Simulation summary

Calculations on β-Si3N4(0001) with 6.0 OH and 6.0 NH per nm², after Cl-for-OH exchange at 6.0 per nm² (cell area 1.50 nm²) with r2SCAN+rVV10 (remark: the starting surface has a lower form) yield a shift of the vacuum level from the unmodified surface, relative to the potential deep in the slab of -0.11 eV.
Calculations on Si0.5Ge0.5(100)-(2×1), with one H on each dimer atom, after adsorbing 1.6 HF per nm² (1.23 nm² cell) with r2SCAN+rVV10 (remark: a rebuilt layer, which a real surface needn't reach; one random arrangement of the alloy; this method missed its lab check on level shifts) yield a shift of the vacuum level from the unmodified surface, relative to the potential deep in the slab of 0.20 eV.
Calculations on initially bare amorphous HfO2, after adsorbing 2.5 HF per nm² (1.20 nm² cell) with rev-vdW-DF2//r2SCAN+rVV10 (remark: a rebuilt layer, which a real surface needn't reach; one patch of a glass that a learned potential made) yield a shift of the vacuum level from the unmodified surface, relative to the potential deep in the slab of -0.65 eV.
Calculations on OH/H2O-terminated GaN(0001) (3:1, one ligand on every top Ga) after OH-to-Br exchange at 5.7 sites/nm² (cell area 1.05 nm²) with rev-vdW-DF2//r2SCAN+rVV10 (remark: a rebuilt layer, which a real surface needn't reach; the polar slab has an unscreened field; the starting surface has a lower form) yield a shift of the vacuum level from the unmodified surface, relative to the potential deep in the slab of 0.68 eV.
Calculations on the initially clean (10-10) surface of AlN after 3.2 N per nm² have each been replaced by 3 Cl (cell area 0.93 nm²) with HSE06//r2SCAN+rVV10 yield a shift of the vacuum level from the unmodified surface, relative to the potential deep in the slab of 1.96 eV.
Calculations on initially adsorbate-free monoclinic ZrO2(-111) after uptake of 0.8 HBr per nm² (cell area 1.33 nm²) with rev-vdW-DF2//r2SCAN+rVV10 yield a shift of the vacuum level from the unmodified surface, relative to the potential deep in the slab of 0.16 eV.
With HSE06//r2SCAN+rVV10, we obtain for an originally bare rutile-type TiO2(110) slab with 3.5 O nm⁻² removed and 2 F added in place of each (cell area 1.15 nm²) (remark: sensitive to the slab's thickness) a shift of the vacuum level from the unmodified surface, relative to the potential deep in the slab of 1.26 eV.
Calculations on fluorinated bixbyite In2O3(111), with 3.4 bridging F per nm², after replacing 3.4 O per nm² by 2 F each (1.78 nm² cell) with HSE06//r2SCAN+rVV10 (remark: a rebuilt layer, which a real surface needn't reach) yield a shift of the vacuum level from the unmodified surface, relative to the potential deep in the slab of 0.33 eV.
With RPBE//r2SCAN+rVV10, we obtain for hydroxyl-covered β-Ga2O3(010) (5.8 bridging and 5.8 terminal OH/nm²) after OH-to-Br ligand exchange at 0.7 sites/nm² (cell area 1.37 nm²) a shift of the vacuum level from the unmodified surface, relative to the potential deep in the slab of 0.32 eV.
Calculations on the clean (110) surface of InP following HCl adsorption to a coverage of 4.1 molecules/nm² (cell area 1.47 nm²) with RPBE//r2SCAN+rVV10 (remark: r2SCAN+rVV10 missed its lab check on level shifts) yield a shift of the vacuum level from the unmodified surface, relative to the potential deep in the slab of 1.21 eV.
Calculations on monolayer MoS2 with 8.6 S atoms per nm² each replaced by 2 O (cell area 1.40 nm²) with HSE06//r2SCAN+rVV10 (remark: a rebuilt layer, which a real surface needn't reach) yield a shift of the vacuum level from the unmodified surface, relative to the potential deep in the slab of 1.81 eV.
With r2SCAN+rVV10, we obtain for initially bare amorphous Al2O3, after adsorbing 5.4 HCl per nm² (1.11 nm² cell) (remark: a rebuilt layer, which a real surface needn't reach; one patch of a glass that a learned potential made) a shift of the vacuum level from the unmodified surface, relative to the potential deep in the slab of 1.35 eV.
With RPBE//r2SCAN+rVV10, we obtain for initially bare amorphous InGaZnO4, after adsorbing 12.0 HCl per nm² (1.16 nm² cell) (remark: a rebuilt layer, which a real surface needn't reach; one patch of a glass that a learned potential made) a shift of the vacuum level from the unmodified surface, relative to the potential deep in the slab of 0.51 eV.
With rev-vdW-DF2//r2SCAN+rVV10, we obtain for a rearranged form of hydroxylated hexagonal La2O3(0001), with OH, after replacing 7.5 OH per nm² by Br (1.20 nm² cell) (remark: a rebuilt layer, which a real surface needn't reach) a shift of the vacuum level from the unmodified surface, relative to the potential deep in the slab of 1.57 eV.
With RPBE//r2SCAN+rVV10, we obtain for 4H-SiC(0001), with one H on each top Si atom, after adsorbing 1.0 O per nm² (cell area 0.98 nm²) (remark: on the hexagonally stacked one of this polytype's two terraces; r2SCAN+rVV10 missed its lab check on level shifts) a shift of the vacuum level from the unmodified surface, relative to the potential deep in the slab of -0.10 eV.
Calculations on a rearranged model of free-OH-bearing amorphous SiO2 with HF adsorbed at an areal density of 5.5 nm⁻² (cell area 1.45 nm²) with HSE06//r2SCAN+rVV10 (remark: a rebuilt layer, which a real surface needn't reach; one patch of a glass that a learned potential made) yield a shift of the vacuum level from the unmodified surface, relative to the potential deep in the slab of 0.19 eV.